First-principles data

* orthorhombic Rb$_{2}$CuVS$_{4}$ [Fddd, no. 70], substitutional tin on the vanadium site (Sn$_\text{V}$), 1 in 4: DFT-r2SCAN net magnetic moment of the simulation cell (spin only) 0.997 μB, largest local spin magnetic moment μ$_{spin}$ 0.182 μB
* HfTaTi2Se8 [C2/m], sheet, 1 layer: rev-vdW-DF2 ΔE$_{f}$ -1.02 eV atom⁻¹
* cubic NbC, substitutional bismuth on the niobium site (Bi$_\text{Nb}$), 1 in 16: optB88-vdW average DOS within approximately ±0.4 eV of the Fermi level 0.341 states/eV per atom
* hexagonal Ge$_{5}$Si [P-6m2, no. 187], substitutional tin on the silicon site (Sn$_\text{Si}$), 1 in 8: PBE0-1/3 calculated largest E$_{g}$ near the Fermi energy 1.712 eV, calculated ε(lowest unoccupied) − ε(highest occupied) 1.712 eV
* trigonal Mg$_{2}$ScPd$_{2}$ [P-3m1, no. 164]: r2SCAN+SOC (remark: doubtful: it includes the strain energy of another functional's geometry) ΔE$_{f}$ -0.62 eV atom⁻¹
* Sn7Ge9 [P1], neutral Ge-on-Sn antisite (site 4 of 7), 32-atom cell: DFT-r2SCAN average outward movement of the atoms coordinating the defect site -0.121 angstrom, greatest distance moved by any host atom 0.158 angstrom
* hexagonal SnZnTe$_{2}$ [P6$_{3}$mc, no. 186], freestanding sheet, 1 layer: rVV10 (remark: doubtful) conduction band minimum below the vacuum level 4.68 eV
* HfV6Ga6 [Immm], neutral Ga vacancy (7-fold site), 26-atom cell: BEEF-vdW average DOS within approximately ±0.4 eV of the Fermi level 0.865 states/eV per atom